Calculated properties

Compound	Space group	System	Method	Remark	Result
O-vacancy complex with 2 N in place of 2 neighboring O, near the interface between amorphous ZrO₂ and the amorphous Al₂O₃ beneath it	-	0.1 Å deep in a-Al₂O₃, measured from interface 1	HSE06	one site in one model; a metastable level; involves a charge at which two N have bonded as N2 or its anion; a nearby site is lower; a lower state of another sort isn't counted; the defect moves or rebonds away from this site; includes a wider rearrangement of the stack; this method missed its lab check	transition level above valence band of amorphous ZrO2 (+2/+1) 3.85 eV
4H-SiC(0001), with one H on each top Si atom, after replacing 12.2 H per nm² by Cl	-	reaction H(surface) + 1/2 Cl2(g) → Cl(surface) + 1/2 H2(g), 0.98 nm² cell	rev-vdW-DF2//r2SCAN+rVV10	r2SCAN+rVV10 missed its lab check on metals; a rebuilt layer, which a real surface needn't reach; on the hexagonally stacked one of this polytype's two terraces	mean reaction energy (from zero up to this coverage) -1.33 eV
freestanding ZrO₂ membrane with (100) faces and 8 cation layers, derived from the tetragonal P42/nmc polymorph	-	surface cell repeated 2 by 1, nothing adsorbed, indexed using cell edges of 3.6, 3.6 and 5.2 Å	LDA on r2SCAN+rVV10 geometries	not checked against measurements; it may have no barrier to the lower form; only metastable	surface energy (mean of both faces) 1.87 J/m2; energy relative to the bulk monoclinic (P21/c) phase 601.5 meV per cation; magnitude of the difference between its faces' vacuum levels 1.27 eV
chlorine incorporated in place of oxygen in an amorphous In-Zn-O network (In-to-Zn ratio of 1 to 2)	-	in place of an O atom that was bonded to two Zn (1.95, 2.03 Å) and two In (2.12, 2.51 Å)	DD-PBE0	a learned potential made the glass; not checked against measurements; one site in one model	Fermi level, counted upwards from the conduction band minimum, at which the ion takes two electrons and parts into a neutral O vacancy and a distant ion (charge +1) 0.53 eV
hydroxylated (101) surface of α-cristobalite SiO₂, 4.9 OH nm⁻², all single silanols	-	reaction O-Mn(EtCp)* + H2O + H2O → O-Mn(OH)* + EtCpH + H2O (co-reactant's ligand exchange; following O-H* + Mn(EtCp)2 → O-Mn(EtCp)* + EtCpH; the grafted Mn is bonded to one O and one OH of the surface), periodic surface cell, 1.63 nm²	r2SCAN+rVV10	-	H-O distance at the transition state (a bond that the reaction forms) 1.01 Å; H-C distance at the transition state (a bond that the reaction forms) 1.43 Å; Mn-O distance at the transition state (a bond that the reaction forms) 2.02 Å; O-H distance at the transition state (a bond that the reaction breaks, shorter of two) 1.23 Å; O-H distance at the transition state (a bond that the reaction breaks, longer of two) 1.64 Å; Mn-C distance at the transition state (a bond that the reaction breaks, shortest of 5) 2.33 Å
F at the Σ9 (114)[1-10] symmetric tilt grain boundary in fcc Cu	-	0.92 solute atoms/nm²	PBEsol	the same calculation in r2SCAN missed its lab check; a lower structure may exist	segregation energy from its most stable site in bulk Cu (negative if bound) (most stable site) -0.46 eV
Cd replacing B next to a vacant N site in a free-standing h-BN monolayer	-	-	dielectric-dependent range-separated hybrid r2SCAN	-	most stable charge with Fermi level in mid gap 0.00 e; highest stable charge 1 e; lowest stable charge -1 e
gas-phase reaction Co(CH₂CHCH₂)(CO)₃ + HI → CoI(CO)₃ + CH₃CHCH₂	-	-	PBE0-D3(BJ)//ωB97X-D3(BJ)	the same calculation in ωB97M-V missed its lab check on transition metals' reaction enthalpies	reaction enthalpy at 298 K -92.5 kJ/mol
reaction CHC(CF₃)O* + O* → CC(CF₃)O* + OH* on the Ir(100) surface	-	-	rev-vdW-DF2	this method missed its lab check	activation barrier from the separately adsorbed reactants 0.69 eV
a Si dangling bond (backed by two O and one Si) with Sb in place of the Si near the interface of SiO2 on Si0.75Ge0.25(110) strained to Si	-	1.4 Å into the amorphous SiO2 from interface 1	HSE06	one site in one model	net spin moment (charge state 0) 0.00 μB; length of the Sb atom's shortest bond, to O (charge state 0) 1.936 Å; intrinsic atomic orbital (IAO) charge of the Sb atom (charge state 0) 1.17 e
tantalum disilicide	P6₂22	vanadium diffusing by the vacancy mechanism, Ta-site substitutional–vacancy pair, vacancy also on the Ta site	PBEsol on r2SCAN geometries	not checked against measurements	solute-vacancy binding energy (positive if they attract) 0.08 eV
NbAl3	I4/mmm	D022 structure, in tension along [001], other stresses relaxed	r2SCAN	past the first instability in r2SCAN	stiffness of the softest long-wavelength acoustic wave (at 17.5% tensile strain) 28.9 GPa; stiffness of the softest long-wavelength acoustic wave (at 20% tensile strain) -47.4 GPa
gallium(III) nitride	-	Zn–B defect pair (Zn(Ga)–B(Ga)), charge -1, atom: Zn with 4 N at 2.01 to 2.08 Å, part of the defect	HSE06 ΔSCF on r2SCAN geometries	such values missed their lab check, which had only other elements	core-level Zn 2p binding-energy shift (relative to Zn on Ga's site at charge -1) 0.15 eV
amorphous In-Ga-Zn-O (In:Ga:Zn = 2:1:1)	-	In atom (neighbours O at 2.05, 2.09, 2.12, 2.19 and 2.34 Å; nearest metal Ga at 2.95 Å; 2.66 Å from the defect) at an O vacancy (charge +1; the missing O was bonded to 2 In, 1 Ga and 1 Zn; nearest metals Ga at 2.2 Å, Zn at 2.2 Å, In at 2.4 Å, In at 2.7 Å and In at 3.2 Å)	HSE06 on r2SCAN geometries	not checked against measurements; a learned potential made the glass; this method's Ga and In couplings were 30 to 70% too small in two measured radicals; the isotropic part lacks core polarization; this form is never the stable one in HSE06	isotropic ¹¹⁵In hyperfine coupling 315 MHz; principal ¹¹⁵In hyperfine value (smallest in size) 298 MHz; principal ¹¹⁵In hyperfine value (middle in size) 301 MHz; principal ¹¹⁵In hyperfine value (largest in size) 347 MHz
single Ag adatom on monolayer MoS₂ under 1.5% of biaxial tension	-	-	PBEsol	the same calculation in r2SCAN+rVV10 missed its lab check on metal adatoms	adsorption energy from the free atom (negative if bound) -0.844 eV
amorphous oxide of In and Ga in the atomic ratio 1:2	-	Ga atom (bonded to 5 O; 3.80 Å from the defect) at interstitial H (charge +1; as a hydroxyl; nearest metals Ga at 2.5 Å, In at 2.9 Å, In at 2.9 Å, Ga at 3.0 Å and Ga at 3.2 Å)	LAK on r2SCAN geometries	such values missed their lab check; a learned potential made the glass; the structure isn't a minimum in HSE06	quadrupole coupling C_Q of ⁷¹Ga 11.9 MHz
Ru-site Be in amorphous Ru₇₂B₂₈	-	mean value over the sites sampled	PBEsol on r2SCAN geometries	not checked against measurements; a learned potential made the glass; sites were chosen for an easy hop of the host's atom	binding energy to a neighbouring Ru vacancy (positive if they attract) -0.18 eV; barrier to hop into a neighbouring Ru vacancy 0.46 eV
gaseous SiCl2(NHtBu)	-	name: (tert-butylamido)dichlorosilicon	G0W0@ωB97X-D3(BJ)//ωB97X-D3(BJ)	not checked against measurements	binding energy of occupied level 1 (counted from the highest, with levels of like energy grouped) 8.3 eV; binding energy of occupied level 2 (counted from the highest, with levels of like energy grouped) 9.7 eV; binding energy of occupied level 3 (counted from the highest, with levels of like energy grouped) 10.1 eV; binding energy of occupied level 4 (counted from the highest, with levels of like energy grouped) 11.6 eV; binding energy of occupied level 5 (counted from the highest, with levels of like energy grouped) 11.9 eV; binding energy of occupied level 6 (counted from the highest, with levels of like energy grouped) 12.0 eV
clean silicon (100) surface with p(2×2) dimer buckling	-	band of the skeletal bend at N bonded to two C, Hf and Si (mixed with the skeletal bend at Si bonded to N and three Si; Hf-N stretch of N bonded to two C, Hf and Si; one mode per cell) at the reacting site after the step HfCp(NMe2)3 → Hf(C5H5)(NMe2)2* + NMe2*, supercell cross-section 1.2 nm²	r2SCAN+rVV10	not checked against measurements; the product may have lower forms	infrared intensity (per cell, field normal to the surface) 0.3 km/mol
Zn₂SiO₄ in non-crystalline form	-	reaction Zn-O + NH3 → Zn-NH2 + H-O of one molecule with one Zn-O bond, at one 1.94 Å bond picked as typical, with the attacked Zn bonded to 4 O, and the leaving O to 1 Si and 2 Zn at angles of 106° and 113° to the bond, before the molecule comes	r2SCAN+rVV10	a learned potential made the glass	Bader charge of the attacked Zn 1.34 e; Bader charge of the leaving O -1.47 e
the reaction ScCl3(g) + 7/2 Si2Cl6(g) → ScSi(s) + 6 SiCl4(g)	-	-	CCSD(T) with measured sublimation enthalpies and rev-vdW-DF2's formation energy of the solid	-	reaction enthalpy at 298 K -0.44 eV
amorphous oxide of Ga and Zn in the atomic ratio 1:1	-	O atom (neighbours Zn at 1.93 Å (which has 4 O), Ga at 1.95 Å (4 O), Zn at 2.07 Å (4 O), Zn at 2.16 Å (4 O)), undefected host, quenched structure no. 8, broadening width 1 eV, energies corrected to reproduce the experimental peak in ZnO	r2SCAN with a full core hole	not checked against measurements; a learned potential made the glass	peak cross-section of the O K-edge absorption (the only peak) 1.42 Mb
amorphous In-Ga-Zn-O (In:Ga:Zn = 1:1:4)	-	In atom (bonded to 6 O; 3.64 Å from the defect) at an O vacancy (charge +2; the missing O was bonded to 1 Ga and 3 Zn; nearest metals Ga at 1.8 Å, Zn at 2.0 Å, Zn at 2.3 Å, Zn at 2.5 Å and Ga at 2.9 Å)	r2SCAN	not checked against measurements; a learned potential made the glass; without the cell's charged background, about 0.2 eV higher per unit of positive charge; with the core hole its sign may differ	initial-state In 1s binding-energy shift (relative to its element's mean in the defect-free film) -0.20 eV; initial-state In 1s binding-energy shift (relative to the same atom without the defect) 0.45 eV
anatase titania	I4₁/amd	vanadium substituting for Ti, charge 0, spin 1/2, about Cs symmetry, nucleus: Ti with 6 O at 1.90 to 1.99 Å, 3.77 Å from the atom with the most spin, mean of 2 alike	r2SCAN on HSE06 geometries	hardly checked against measurements for such a metal; in a test radical the isotropic part was over 25% off the all-electron value	isotropic ⁴⁷Ti hyperfine coupling a -0.63 MHz; axial ⁴⁷Ti hyperfine coupling b (A∥ = a + 2b) -0.30 MHz
the gas-phase insertion RhH(CO)4 + SiCl2 → Rh(SiHCl2)(CO)4	-	-	ωB97X-D3(BJ)	-	Rh-H distance (reacting bond in the first reactant) 1.58 Å; Rh-H Mayer bond order (reacting bond in the first reactant) 0.78; Hirshfeld charge on the Rh in the first reactant 0.16 e
GaN in the NaCl (B1) structure containing 2.08% lithium and 4.17% silicon on the metal sites	-	fully relaxed, single Ga₄₅Si₂LiN₄₈ SQS	r2SCAN	not checked against measurements	lattice constant a 4.208 Å
[Hg(C₂O₄)(OH)(H₂O)]- (solvent: water)	-	distorted seesaw, singlet, ligand bound by 2 carboxyl O; ligand, in any protonation state: oxalate	ωB97M-V/SMD//B3LYP-D4 with no outer waters	-	intrinsic atomic orbital charge on Hg 1.39 e; intrinsic atomic orbital charge on the oxalate ligand -1.75 e; intrinsic atomic orbital charge on the water ligand 0.02 e; intrinsic atomic orbital charge on the hydroxide ligand -0.66 e; intrinsic atomic orbital charge on the most positive H 0.419 e
single Se atom with free-standing divacancy-containing graphene	-	-	RPBE-D3(0) on r2SCAN+rVV10 geometries	r2SCAN+rVV10 missed the one such barrier measured; bonds of the sheet break open; only between two bound sites, not for getting free; partly strain, at r2SCAN+rVV10's lattice constant	barrier to pass through the sheet from where it lands 0.27 eV
wurtzite AlN with Y on 8.33% of the cation sites	-	(0001) film at 0% biaxial strain, one quasi-random Al44Y4N48 cell, lowest unconstrained path found for polarization reversal in 48 formula units	r2SCAN+rVV10	-	volume per cation site (at the transition state) 22.15 Å³; c/a ratio (at the transition state) 1.612; theoretical band gap (at the transition state) 3.91 eV
β-Si₃N₄(0001) (NH₂: 6.0 nm⁻², NH: 6.0 nm⁻²)	-	band of the Si-N stretch of NH2 bonded to Si (mixed with the motion of the slab's own bonds; 3 modes per cell) at the reacting site after the step N-H* + Hf(MeCp)2Me(OMe) → N-Hf(MeCp)2(OMe)* + CH4, supercell cross-section 1.5 nm²	PBEsol	not checked against measurements; the product may have lower forms; rough, from few k-points	infrared intensity (per cell, summed over both in-plane directions) 230 km/mol
[Sc(H₃SiO₄)₂(H₂O)₄]⁺ in aqueous solution	-	octahedral, singlet, ligand bound by 2 O, protonated at O ×6; ligand, in any protonation state: silicate	B3LYP-D4/C-PCM with 12 explicit outer waters	-	mean bond length from Sc to the ligand's O 1.977 Å; mean bond length from Sc to water 2.226 Å; number of hydrogen bonds donated to the outer waters 10; number of hydrogen bonds accepted from the outer waters 6
AlSb (F-43m) with Mg on 3.12% of the Al sites (5.4×10²⁰ cm⁻³)	-	periodic array of neutral dopants, at the undoped r2SCAN+rVV10 lattice, no spin-orbit coupling	HSE06 on r2SCAN geometries	this method missed its lab check	theoretical change in the band gap on doping (between the host-like band edges) -0.040 eV